a single Ir adatom at an A step (with a square microfacet), with Sb in every second site of its edge, of Ir(111) was studied in GGA-PBEsol (remark: the same calculation in r2SCAN+rVV10 missed its lab check on barriers; the adatom is metastable, as it's lower once it enters or rearranges the surface; it may sink or react before it hops; the added element's arrangement is assumed), where its Ehrlich-Schwoebel (ES) barrier, exchange mechanism, as descent saddle minus terrace saddle equals -0.149 eV.